DFT (r2SCAN) run on nickel copper antimonide NiCuSb2 (P-3m1), (0001) facet, top layer a half layer of Cu, then Sb finished: surface energy = 0.85 J/m²
DFT (r2SCAN) run on barium rhenium oxide Ba2ReO5 (Pnma), (101) facet, top layer 2 O, then Ba finished: surface energy = 0.51 J/m²
DFT (r2SCAN) run on Mn3NPt antiperovskite(110) surface, top layer a half layer of Mn, then MnPtN finished: surface energy = 1.67 J/m²
r2SCAN+U run on magnesium iron oxide Mg3Fe2O7 (Cmc21), (100) facet, top layer O, then Mg finished: surface energy = 1.15 J/m²
DFT (r2SCAN) run on calcium phosphide Ca5P8 (C2/m), (10-1) facet, top layer P, then P and Ca5P4 finished: surface energy = 0.66 J/m²
DFT (r2SCAN) run on AuGa2 (Fm-3m), (110) surface, ending in half a plane of AuGa2 over AuGa2 finished: surface energy = 0.82 J/m²
DFT (r2SCAN) run on nickel rhodium sulfide Ni2RhS4 (Imma), (101) facet, top layer a half layer of Ni, then Ni and 3 S finished: surface energy = 0.87 J/m²
DFT (r2SCAN) run on chromium boride CrB2 (P63/mmc), (10-10) facet, top layer B (out of Cr2B3), then a half layer of B, Cr2B2 (out of Cr2B3) and Cr2B3 finished: surface energy = 3.20 J/m²
DFT (r2SCAN) run on yttrium copper oxide Y2CuO4 (Cmce), (311) facet, top layer a half layer of O, then 2 O and O finished: surface energy = 1.11 J/m²
DFT (r2SCAN) run on GdAlO3 (R-3c), (10-14) surface, ending in O over GdAlO finished: surface energy = 1.55 J/m²
DFT (r2SCAN) run on Mo4O11 (Pnma), (011) surface, ending in half a plane of O over MoO finished: surface energy = 0.80 J/m²
r2SCAN+rVV10 run on SeSn4Te3(110) surface (Cmmm), top layer a half layer of TeSe, then 2 Sn finished: surface energy = 0.45 J/m²
DFT (r2SCAN) run on CsO8P2Sb(10-11) surface (P-3), top layer a half layer of Cs, then O finished: surface energy = 0.54 J/m²
r2SCAN+rVV10 run on actinium chloride AcCl3 (P63/m), (11-20) facet, top layer Cl, then Cl finished: surface energy = 0.35 J/m²
DFT (r2SCAN) run on rhodium phosphide Rh2P (Fm-3m), (111) facet, top layer Rh, then P finished: surface energy = 1.72 J/m²
r2SCAN+rVV10 run on KPPdS4(102) surface (P42/mnm), top layer a half layer of P, then S finished: surface energy = 0.47 J/m²
DFT (r2SCAN) run on Sc4AsTe3 (Cmmm), (110) surface, ending in half a plane of Te over 2 Sc finished: surface energy = 0.84 J/m²
r2SCAN+rVV10 run on AgClO4Pb4(001) surface (P4/n), top layer a half layer of Cl, then 4 Pb finished: surface energy = 0.31 J/m²
DFT (r2SCAN) run on thallium europium molybdenum oxide TlEuMo2O8 (P4/nnc), (100) facet, top layer 2 O, then 2 O and TlEuMo2 finished: surface energy = 0.40 J/m²
DFT (r2SCAN) run on CuInS4Si(100) surface (I-4), top layer a half layer of S, then S finished: surface energy = 0.47 J/m²
r2SCAN+U run on CaCrO7P2(001) surface (P-1), top layer O, then O finished: surface energy = 0.67 J/m²
DFT (r2SCAN) run on cubic MgO6Pb2Te(111) surface, top layer a half layer of Mg, then PbO3 finished: surface energy = 0.92 J/m²
DFT (r2SCAN) run on Y2RhSi3 (P63/mmc), (10-11) surface, ending in Rh over 3 Si and 4 Y finished: surface energy = 1.36 J/m²
DFT (r2SCAN) run on Na3AlS3 (P21/c), (100) surface, ending in S over Na finished: surface energy = 0.38 J/m²
r2SCAN+U run on F2La2NiO3(010) surface (Cccm), top layer a half layer of O, then F finished: surface energy = 1.15 J/m²
DFT (r2SCAN) run on intermetallic Zr2Cu(001) surface (I4/mmm), top layer Zr, then Cu finished: surface energy = 2.30 J/m²
DFT (r2SCAN) run on rubidium potassium scandium fluoride Rb2KScF6 (I4/m), (112) facet, top layer 2 F, then F finished: surface energy = 0.37 J/m²
DFT (r2SCAN) run on CsCl-type IrY(100) surface, top layer a half layer of Ir, then Y finished: surface energy = 1.72 J/m²
DFT (r2SCAN) run on bismuth vanadium oxide Bi6VO12 (R-3), (01-12) facet, top layer O, then Bi and O finished: surface energy = 0.46 J/m²
DFT (r2SCAN) run on βII-Li2O4SiZn(120) surface, top layer Li, then O, Zn, a half layer of O and LiO finished: surface energy = 0.79 J/m²
DFT (r2SCAN) run on chromium gallium nitride Cr2GaN (P63/mmc), (10-10) facet, top layer Ga, then 2 Cr finished: surface energy = 1.48 J/m²
DFT (r2SCAN) run on MgP2Si(100) surface (Pna21), top layer P, then Mg finished: surface energy = 0.79 J/m²